Calculated properties

r2SCAN gives bcc Mo Σ5 (001) twist grain boundary containing Hf (substituting on the most compressed Mo site, one solute atom per 0.99 nm²) (remark: this method missed its lab check) a ΔE$_{seg}$ (bulk Mo substitutional reference, negative = exothermic segregation) of 0.38 eV.